r²SCAN run on triiron aluminide (Fe3Al) in P6_3/mmc finished: iron 3d density of states at the Fermi energy per eV per iron atom = 0.46, aluminum 3p density of states at the Fermi energy per eV per aluminum atom = 0.29
r²SCAN run on Y-Mg-Zn compound Y2MgZn2 in Cmmm finished: yttrium 4d density of states at the Fermi energy per eV per yttrium atom = 1.61, zinc 3d density of states at the Fermi energy per eV per zinc atom = 0.019
r²SCAN run on manganese iron rhodium silicide (MnFeRhSi) in F-43m finished: manganese 3d density of states at the Fermi energy per eV per manganese atom = 0.29, iron 3d density of states at the Fermi energy per eV per iron atom = 0.61, rhodium 4d density of states at the Fermi energy per eV per rhodium atom = 0.29, silicon 3p density of states at the Fermi energy per eV per silicon atom = 0.15
r²SCAN run on Y-Rh-Pt compound Y3RhPt2 in Cmmm finished: yttrium 4d density of states at the Fermi energy per eV per yttrium atom = 0.43, rhodium 4d density of states at the Fermi energy per eV per rhodium atom = 0.39, platinum 5d density of states at the Fermi energy per eV per platinum atom = 0.21
r²SCAN run on Y2RuIrGe2 in Pmc21 finished: yttrium 4d density of states at the Fermi energy per eV per yttrium atom = 0.45, ruthenium 4d density of states at the Fermi energy per eV per ruthenium atom = 0.56, iridium 5d density of states at the Fermi energy per eV per iridium atom = 0.27, germanium 4s density of states at the Fermi energy per eV per germanium atom = 0.030, germanium 4p density of states at the Fermi energy per eV per germanium atom = 0.30
r²SCAN run on Ca3Ag4Sn4 in Immm finished: calcium 3d density of states at the Fermi energy per eV per calcium atom = 0.23, silver 4d density of states at the Fermi energy per eV per silver atom = 0.044, tin 5s density of states at the Fermi energy per eV per tin atom = 0.025, tin 5p density of states at the Fermi energy per eV per tin atom = 0.36
r²SCAN run on ordered Ba0.5Sr0.5Zn in P4/mmm finished: barium 5d density of states at the Fermi energy per eV per barium atom = 0.93, strontium 4d density of states at the Fermi energy per eV per strontium atom = 0.73, zinc 3d density of states at the Fermi energy per eV per zinc atom = 0.005
r²SCAN run on tantalum vanadium boride (Ta2V3B2) in C2/m finished: tantalum 5d density of states at the Fermi energy per eV per tantalum atom = 0.57, vanadium 3d density of states at the Fermi energy per eV per vanadium atom = 0.97, boron 2p density of states at the Fermi energy per eV per boron atom = 0.090
r²SCAN run on HfZrTiPd4As4 in Pm finished: hafnium 5d density of states at the Fermi energy per eV per hafnium atom = 0.24, zirconium 4d density of states at the Fermi energy per eV per zirconium atom = 0.28, titanium 3d density of states at the Fermi energy per eV per titanium atom = 0.32, palladium 4d density of states at the Fermi energy per eV per palladium atom = 0.071, arsenic 4s density of states at the Fermi energy per eV per arsenic atom = 0.004, arsenic 4p density of states at the Fermi energy per eV per arsenic atom = 0.059
r²SCAN run on scandium zirconium nitride (ScZr3N) in Pm-3m finished: scandium 3d density of states at the Fermi energy per eV per scandium atom = 1.34, zirconium 4d density of states at the Fermi energy per eV per zirconium atom = 0.82, nitrogen 2p density of states at the Fermi energy per eV per nitrogen atom = 0.060
r²SCAN run on Cr2PdC in R3m finished: chromium 3d density of states at the Fermi energy per eV per chromium atom = 0.76, palladium 4d density of states at the Fermi energy per eV per palladium atom = 0.25, carbon 2p density of states at the Fermi energy per eV per carbon atom = 0.16
r²SCAN run on SrMgIrZn2 in P4/mmm finished: strontium 4d density of states at the Fermi energy per eV per strontium atom = 0.65, iridium 5d density of states at the Fermi energy per eV per iridium atom = 0.19, zinc 3d density of states at the Fermi energy per eV per zinc atom = 0.010
r²SCAN run on scandium nickel boride (Sc2Ni6B) in R-3m finished: scandium 3d density of states at the Fermi energy per eV per scandium atom = 0.19, nickel 3d density of states at the Fermi energy per eV per nickel atom = 0.47, boron 2p density of states at the Fermi energy per eV per boron atom = 0.48
r²SCAN run on V4ZnAsN2 in P-6m2 finished: vanadium 3d density of states at the Fermi energy per eV per vanadium atom = 0.98, zinc 3d density of states at the Fermi energy per eV per zinc atom = 0.013, arsenic 4s density of states at the Fermi energy per eV per arsenic atom = 0.024, arsenic 4p density of states at the Fermi energy per eV per arsenic atom = 0.091, nitrogen 2p density of states at the Fermi energy per eV per nitrogen atom = 0.063
r²SCAN run on barium palladium hydride (BaPdH4) in Cmcm finished: barium 5d density of states at the Fermi energy per eV per barium atom = 0.42, palladium 4d density of states at the Fermi energy per eV per palladium atom = 0.51, hydrogen 1s density of states at the Fermi energy per eV per hydrogen atom = 0.12
r²SCAN run on vanadium cobalt silicide (V2CoSi) in Ama2 finished: vanadium 3d density of states at the Fermi energy per eV per vanadium atom = 0.87, cobalt 3d density of states at the Fermi energy per eV per cobalt atom = 0.77, silicon 3p density of states at the Fermi energy per eV per silicon atom = 0.14